crystal	space group	system	method	magnetic moment [μB/atom]	measured
MnFeAu4Ga2	P4/mmm	-	PBEsol	0.9	-
MnNi10	C2/m	-	r²SCAN	0.9	-
MnFePtCo	Imm2	[100] axis strained by -3.6%, remaining dimensions unchanged	r²SCAN	0.0	-
CoCuO4	I4_1md	at 16 gigapascals	LDA	0.2	-
LaMnSiN	P4/nmm	-	r²SCAN	0.5	-
Y2IrCo3	R-3m	-	LDA	0.5	-
Mn2N	Pnnm	-1% biaxial strain in the (001) plane	r²SCAN	1.7	-
beta-USi2	-	ε_biax = +1% in the (10-10) plane	WC	0.5	-
MnCoGe	I4mm	-	LDA (VWN)	0.9	MnCoGe (TiNiSi type, Pnma): saturation moment per atom 1.29 μB
CoAg2Ni6Cu6	Fmm2	at 4 GPa	PBEsol	0.3	-
Sr3IrO6	Fm-3m	at the lattice parameters of Ba3IrO6	PBEsol	0.3	-
HfCo6Sn	P4/mmm	-	mBEEF	1.0	-
FeRhCo2	P4/mmm	-	v2-sregTM	1.8	-
MnFe3Co3Pt	Pmm2	-	PBEsol	1.9	-
Ti3Co5Al4	Pmm2	ε_biax = +1.5% in the (010) plane	PBEsol	0.1	-
C4H12Cl2CoN20	P4nc	at 8 GPa	vdW-DF	0.0	-
BaVNiP2	I-4m2	ε_biax = +2% in the (001) plane	SCAN	0.2	-
Rh3Ni	P6_3/mmc	-	LDA	0.5	-
Ni3Ag	Pmm2	-	PBEsol+SOC	0.4	-
Mn4Fe2Pd2CoNi3	I4mm	-	PBEsol	2.0	-
MnHfF6	R-3	-	PBEsol	0.6	-
ReF6	R-3	-	PBEsol+SOC	0.1	-
TaMoCo4Al2	P4/mmm	-	WC	0.5	-
MnMoCo6Ga4	I4/mmm	-	PBEsol	0.6	-